Simulation summary

Compound; Space group; Theory; Remark; Orientationally averaged effective hole mass (harmonic average) [mₑ]
BiSb3SeTe5; R3m; r2SCAN+D3(BJ)-ATM; -; 0.137
AcLaTl2Se4 (actinium lanthanum thallium selenide); P2/m; optB86b-vdW; -; 0.348
Li2ZnSnSeTe3; Cm; vdW-DF2; doubtful: the gap is so narrow that the bands may be inverted; 0.440
CaCsBr2Cl; Cmmm; LDA; -; 1.283
Au3Ag3H4F2; Cm; vdW-DF2; -; 1.108
MgCd4Te5; I-4m2; LDA; -; 0.184
K2PtS2 (potassium platinum sulfide); Cmc21; r2SCAN+SOC; doubtful; 2.046
Ti2Pt2PbSi (titanium platinum lead silicide); P-4m2; mTASK; -; 0.595